{"formula": "B1 Mg3 Pt5(112̄1) slab", "sg": "P6̄2m", "xc": "r2SCAN", "γ_surf [J/m²]": 1.50}
{"formula": "CsSc2S3", "sg": "P-3m1", "xc": "r²SCAN+rVV10", "elastic shear modulus [GPa]": 42, "Young's modulus [GPa]": 104}